DFT results

Within r2SCAN (CP2K, relaxed, mesh: 1), Li hopping along O-Si⁴⁺-O at a thick Si(001)/SiO2 interface, model D (around 21: Si-O-Si 135° and 130°) with charge +1 is found to have an energy of formation relative to the atom in the silicon crystal and an identically charged host of -2.57 eV.
Within HSE, the H hop along Si(0)-Si(+1)-O at total charge +1 (thick Si(001)/SiO2 interface, model H, entry #29, r(Si-Si) = 2.36 Å, θ(Si-O-Si) = 145°) is found to have an energy of formation relative to the atom in the silicon crystal and an identically charged host of -1.46 eV and a hopping barrier of 1.50 eV.
the Si²⁺–O–Si⁴⁺ migration pathway of B across bridge #27 (161° angle at O) at the model A Si(001)–SiO2 interface for charge state q = +1 was studied in r2SCAN (CP2K, on a learned potential's structure), where its energy of formation relative to the atom in the silicon crystal and an identically charged host equals 1.85 eV and its hopping barrier equals 1.66 eV.